{"formula": "CH3OH* dissociation into CH3* and OH* on Mo(110) with 7.1 preadsorbed CO per nm²", "case": "1.12 nm² surface supercell", "xc": "harmonic transition-state theory on optB88-vdW//rev-vdW-DF2", "remark": "the same calculation in rev-vdW-DF2 missed its lab check on clean surfaces' barriers; a lower path, on which other bonds change too, may exist; any barrier to entering the layer is left out", "log10 of the reaction probability per collision from the gas (300 °C, if the layer doesn't block it)": -2.1}
{"formula": "the reaction RuCl4* → RuCl3* + Cl* on Ru(0001) precovered with 5.9 Cl per nm²", "case": "1.02 nm² cell", "xc": "harmonic transition-state theory on r²SCAN+rVV10//rev-vdW-DF2", "remark": "the same calculation in rev-vdW-DF2 missed its lab check on clean surfaces' barriers; the barrier may be too high, as the path starts above the reactants' lowest state; any barrier to entering the layer is left out; only an estimate, as no saddle converged; may be too fast, as any rise to the separated fragments isn't counted; may be bound too weakly, as this method favours another spin", "log10 of the reaction probability per collision from the gas (300 °C, if the layer doesn't block it)": 0.0}